Computed values

- C2HfSi [P3m1]: PBEsol (remark: doubtful) mean electron mass 0.79 m_e
- ScTlMo2O8 [P-3m1], +2.4% uniaxial strain along [0001], other dimensions held: LDA (remark: doubtful) mean electron mass 1.30 m_e
- SeTeW [P-6m2]: vdW-DF-cx mean electron mass 0.48 m_e
- ordered YGaAl0.5In0.5N3 [P1], -1.5% axial strain in the [001] direction: LDA mean electron mass 0.39 m_e
- CoLiOSe [R3m], external pressure of 1.5 GPa: PBEsol mean electron mass 1.86 m_e
- CaCl2H2K2 [P4/mmm]: LDA mean electron mass 0.80 m_e
- CuS3Ta [Pnma], -2.25% axial strain in the [001] direction: PBEsol mean electron mass 0.81 m_e
- ordered Sc0.5Ga0.5N [P3m1], shear strain of +1.8% between the [11-20] and [0001] directions: LDA mean electron mass 0.27 m_e
- H6O4PbZr3 [Fm-3m], external pressure of 12 GPa: PBEsol mean electron mass 0.93 m_e
- CuH2O2Rb [C2], cell parameters taken from KCuH2O2: PBE+U+D3(BJ) mean electron mass 0.70 m_e
- AlGaO3 [Cm]: PBEsol mean electron mass 0.31 m_e
- Ag2Br4Pd [P4/mmm]: RPBE mean electron mass 0.75 m_e
- W3MoO12 [Amm2], +2.4% uniaxial strain along [010]: PBE (remark: doubtful) mean electron mass 0.24 m_e
- WTeO6 [P4mm]: revTPSS mean electron mass 0.32 m_e
- InN4Sc2Y [R-3m], -2.4% axial strain in the [0001] direction: PBEsol mean electron mass 0.39 m_e
- orthorhombic GeN2Zn [Pna21], ε_biax = -1% in the (001) plane: PBE+D3 mean electron mass 0.18 m_e